First-principles data

Crystal; Space group; Method; Result
MgCu4Zn; #216; r2SCAN; "elastic constant (C11) 150 GPa; elastic constant (C12) 98.2 GPa; elastic constant (C44) 46.3 GPa"
chervetite (lead pyrovanadate); -; r2SCAN; "elastic constant (C11) 89.0 GPa; elastic constant (C12) 14.2 GPa; elastic constant (C13) 29.4 GPa; elastic constant (C22) 83.6 GPa; elastic constant (C23) 33.9 GPa; elastic constant (C33) 114 GPa"